[r2SCAN+rVV10//rev-vdW-DF2] reaction RhCp(CO)2* → Rh(cyclo[CCHCHCHCH])(CO)2* + H* on Rh(111) precovered with 5.7 CO per nm², in-plane cell area 1.57 nm² (remark: the same calculation in rev-vdW-DF2 missed its lab check on clean surfaces' barriers; the barrier may be too high, as the path starts above the reactants' lowest state; the slab's lower magnetic state isn't used): forward activation barrier from the adsorbed reactant = 0.72 eV, ETS − E(separately adsorbed products) = 1.47 eV, transition-state energy relative to the gas-phase reactant = -3.20 eV
[B3LYP-D4/C-PCM] fourth transition state in the aqueous cleavage of the Si-O bond of Si(NHSiH3)(OSiH3)(OH)-OSiH3 (a cluster model of silicon oxynitride) by water (helped by H3PO4), 3 further explicit waters, etchant at 1 mol/L, associative path; at this point: Si-O breaks: Si–O distance to the leaving group = 2.300 Å, abs(ν_imag) = 102 cm-1
[PBEsol ΔSCF on r2SCAN+rVV10 geometries] amorphous SiO2 with 4.1 Si-CH3 per nm², O atom (in O2; bonded to O, and to Si of the surface) of reacted O2 (turned into CH3O2 (with CH3 from the slab, on Si)), coverage 0.69 per nm² (remark: its lab check passed, but had no case like this; one small patch, and a learned potential made the glass; other products may be lower): binding energy Eb of the oxygen 1s level with respect to the vacuum level of the surface without adsorbates (calibrated to one measured line) = 538.32 eV, XPS chemical shift of O 1s from the substrate component = 1.01 eV
[r2SCAN + spin-orbit coupling + Boltzmann transport with a constant relaxation time] Pb3Ca5 in P63/mcm, at the r2SCAN equilibrium geometry (remark: the same calculation in r2SCAN missed its lab check on Hall coefficients for a constant mean free path; so anisotropic that a polycrystal's value can lie far from the mean): ordinary Hall coefficient for B ∥ a and ωcτ ≪ 1 at 295 K (RH < 0 for electrons) = -20.6 ×10⁻¹⁰ m³/C, initial slope dρ_H/dB of the ordinary Hall resistivity at 295 K for B ∥ c (negative if electron-like) = 10.1 ×10⁻¹⁰ m³/C, ordinary Hall effect (OHE) coefficient averaged over orientations at 295 K (weak field, negative for electrons) = -10.4 ×10⁻¹⁰ m³/C
[DFT-PBEsol] polar orthorhombic (Pca21) Hf0.5Zr0.5O2 with Ge on 6.25% of the cation sites, (111) film at -1% biaxial strain, one quasi-random Hf15Zr15Ge2O64 cell, single domain, axis 1 the long one and 3 along the polarization as counted from fluorite (remark: not checked against measurements): stiffness tensor element c44 = 81 GPa, stiffness tensor element c55 = 72 GPa, stiffness tensor element c66 = 113 GPa
[PBEsol (partly with r2SCAN force constants) + T-matrix and Boltzmann transport] zinc-blende AlAs, cobalt at the aluminum position, 1 × 10^20 defects per cm^3, each with charge -1 and 3 unpaired electrons, no phonon scattering by free carriers (remark: the same calculation in r2SCAN missed its lab check on dopants that give free carriers; the defect's scattering is probably a little low; leaves out scattering by the defect's spin or reorientation): avg. phonon-defect relaxation rate 1/τ_def (f = 0.5 THz) = 0.0084 ns⁻¹, avg. phonon-defect relaxation rate 1/τ_def (f = 1 THz) = 0.17 ns⁻¹, avg. phonon-defect relaxation rate 1/τ_def (f = 1.5 THz) = 1.1 ns⁻¹, avg. phonon-defect relaxation rate 1/τ_def (f = 2 THz) = 5.7 ns⁻¹, avg. phonon-defect relaxation rate 1/τ_def (f = 3 THz) = 25 ns⁻¹, avg. phonon-defect relaxation rate 1/τ_def (f = 4 THz) = 30 ns⁻¹
[scalar-relativistic r2SCAN] pair of neutral V and Bi atoms in vacuum, putative electronic ground state: excitation energy from the lowest to the next electron configuration found at 1.4 Å = 0.09 eV, excitation energy from the lowest to the next electron configuration found at 1.5 Å = 0.47 eV, excitation energy from the lowest to the next electron configuration found at 1.8 Å = 0.29 eV, excitation energy from the lowest to the next electron configuration found at 2 Å = 0.31 eV, excitation energy from the lowest to the next electron configuration found at 2.2 Å = 0.66 eV, excitation energy from the lowest to the next electron configuration found at 2.4 Å = 0.54 eV
[DD-r2SCAN] beta-Ga2O3 in C2/m, Mg on Ga's site next to interstitial H, in its lowest form at each charge (remark: not checked against measurements): (1+/0) thermodynamic transition level above the valence band edge = 1.26 eV, pressure coefficient of ε(+1/0) − EV = -9 meV/GPa, pressure coefficient of the energy separation from the (+1/0) level up to the CBM = 54 meV/GPa